r2SCAN meta-GGA gives a complex of Cd substituting for In and C substituting for P in InP (charge -1, C3v symmetry, atom: the defect's C, with 3 In and 1 Cd as neighbours) (remark: a nearby empty level may soften the modes too much; may depend on the cell's size and k-points) an Einstein frequency along the stiffest axis (all other atoms fixed) of 519 cm-1, a single-atom vibrational frequency along the axis of intermediate stiffness with all other atoms frozen of 518 cm-1 and an Einstein wavenumber along the softest principal axis (all other atoms fixed) of 316 cm-1. RPBE//rev-vdW-DF2 predicts that CH3 adsorbed on Ru(0001) precovered with 1.3 cod per nm² (1.59 nm² cell, cod: 1,5-cyclooctadiene) (remark: the same calculation in rev-vdW-DF2 missed its lab check on clean surfaces) has an E_ad (negative = bound) of -1.53 eV. LAK on r2SCAN geometries predicts that an O atom (bonded to 1 In and 3 Zn; 3.35 Å from the defect) at an O vacancy with one H 3.6 Å away (charge -1; as H on metal; the missing O was bonded to 1 In, 2 Ga and 1 Zn; the metals nearest to the vacant site are Ga at 1.3 Å, In at 1.7 Å, Zn at 2.7 Å, Ga at 3.1 Å and Zn at 3.3 Å) in amorphous multicomponent oxide with In, Ga and Zn cations in a mole ratio of 2:1:3 (remark: such values missed their lab check; a learned potential made the glass; metals trap two of the electrons, and in HSE06 such forms are almost never as stable as charge +1) has a ¹⁷O quadrupole coupling C_Q (eQV_zz/h) of -3.13 MHz. HSE06 hybrid DFT predicts that an N vacancy near the interface of SiO2 on Si3N4 (model 2) (2.2 Å into the amorphous Si3N4 from interface 2, at a site bonded to 3 Si) (remark: one site in one model) has a net spin magnetic moment in charge state +1 of 0.00 Bohr magnetons and a R_min(Si-Si) across the vacancy (charge +1) of 3.39 angstrom. B3LYP-D4/C-PCM predicts that the second transition state in the aqueous cleavage of the Si-Si bond of Si(OH)3-SiH2CH3 (a cluster model of carbon-doped silicon) by water (3 further explicit waters, in pure water, associative path; at this point: Si-Si breaks and 4 H transfers) has a Si–Si distance to the leaving group of 3.276 angstrom and an absolute value of the imaginary frequency of 130 cm-1. r2SCAN+rVV10//rev-vdW-DF2 predicts that the reaction Al(N(CH3)2)2Cl* → Al(N(CH3)2)2* + Cl* on Al/Cu-terminated θ-CuAl2(101) (remark: the same calculation in rev-vdW-DF2 missed its lab check) has an activation energy from the adsorbed reactant of 0.70 eV and a transition-state energy referenced to the vapor-phase reactant of -2.10 eV. HSE06 on r2SCAN+rVV10 geometries gives a CuGaP2Se6 monolayer with the CuInP2S6 prototype structure (relaxed from a polar start, dipole pointing up) (remark: not checked against measurements; another form is lower than the polar one) a calculated band-gap energy of 1.89 eV. harmonic transition-state theory on optB88-vdW//rev-vdW-DF2 gives SiCl2I2* → SiCl2I* + I* on the Si-terminated Mo5Si3(110) surface (remark: the same calculation in rev-vdW-DF2 missed its lab check on barriers; DFT didn't follow the whole path) a log10 of the forward rate coefficient in s⁻¹ at 200 °C of 11.3, a log10 of the forward rate coefficient in s⁻¹ at 300 °C of 11.5, a log10 of the forward rate coefficient in s⁻¹ at 400 °C of 11.7, a log10 k_b (s⁻¹ per site, unit coverages) at 300 °C of -4.1 and a log10 of the reactive sticking coefficient at 300 °C of 0.0. HSE06 ΔSCF on r2SCAN+rVV10 geometries predicts that a C atom (in C5H10O2; bonded to 3 H and C; one of 3 alike) of reacted tBuCOOH (turned into C6H13O2 (with CH3 from the slab, on Si)) on amorphous SiO2 surface at a coverage of 4.1 Si-CH3 groups per nm² (coverage 0.69 per nm²) (remark: not checked against measurements; one small patch, and a learned potential made the glass; other products may be lower) has a core-level C 1s binding-energy shift (relative to C bonded to 3 H and C in gaseous tBuCOOH, a mean over 3 such atoms) of -1.16 eV. r2SCAN+rVV10 gives cation-codoped polar orthorhombic Hf0.5Zr0.5O2 containing La (6.25% of cation sites) and Ta (6.25% of cation sites) ((001) film at 0% biaxial strain, one quasi-random Hf14Zr14La2Ta2O64 cell, uniform polarization reversal through the tetragonal structure) (remark: not checked against measurements) an energy difference between the reversed and initial states at fixed dopant positions of -7.3 meV per formula unit and a half of the polarisation reversal 2P_s along the c-axis of 50.9 μC/cm2. DFT-LDA predicts that wurtzite GaN with Sr on 16.7% of the cation sites and Sn on 16.7% of the cation sites (stress-free, one quasi-random Ga32Sr8Sn8N48 cell, single domain) (remark: not checked against measurements; the gap is narrow, which makes responses unsure; linear only in small strains) has a piezoelectric modulus e31 of -0.59 C m⁻², a piezoelectric modulus e15 of -0.35 C m⁻² and a substrate-clamped piezoelectric coefficient (e31,f) of -0.85 C m⁻². PBEsol (partly with r2SCAN force constants) + T-matrix predicts that Pd on Ga's site in wurtzite GaN [P63mc] (neutral, 3 unpaired electrons) (remark: not checked against measurements; leaves out scattering by the defect's spin or reorientation) has a lowest phonon resonance frequency (sharp or broad resonance) in the scattering phase shifts of 3.0 THz. rev-vdW-DF2 gives an ordered monolayer of the phosphonic acid C11H26NO3P (R-PO(OH)2 → RPO3H* + ½ H2, R = 11-aminoundecyl) on (111) face of bare nickel (3.21 molecules per nm², 1 per cell) (remark: not checked against measurements; uncertain by about 0.2 μB) a coating-induced spin moment change of the ferromagnetic slab of 0.3 μB per molecule. CCSD(T)//ωB97X-D3(BJ) gives the Ru(CO)3⁻ + PH3⁺ ion-pair channel of gas-phase Ru(CO)3(PH3) under electron impact (remark: not checked against measurements; some of this molecule's thresholds have a large triples correction) a 0 K thermochemical threshold energy of 9.62 eV. DFT (PBEsol) gives RhAl (CsCl prototype), Σ3 (112)[1-10] symmetric tilt grain boundary, Ta on Al site (one solute atom per 0.87 nm²) (remark: not checked against measurements) an impurity segregation energy at the most favourable site with respect to a substitutional lattice site in bulk RhAl (negative = exothermic) of -0.67 eV. G0W0@ωB97X-D3(BJ)//ωB97X-D3(BJ) predicts that gaseous TeH(NHMe) (name: hydrido(methylamido)tellurium) has a vertical ionization energy from occupied level 1 (counted from the HOMO, degenerate levels as one) of 8.4 eV.